First-principles data

β-Ga2O3 (010) surface without adsorbates, surface Ga atom (bonded to 5 O; 1.7 Å below the adsorbate-free surface's top heavy atom) beside intact adsorbed HfCl4, coverage 0.73 per nm² / r2SCAN+rVV10 (remark: the surface is metastable, as it has a lower form; at best metastable, as a reacted form is lower; a bond of the surface opens) / shortest bond length Ga-O: 1.85 Å / longest bond length Ga-O: 2.04 Å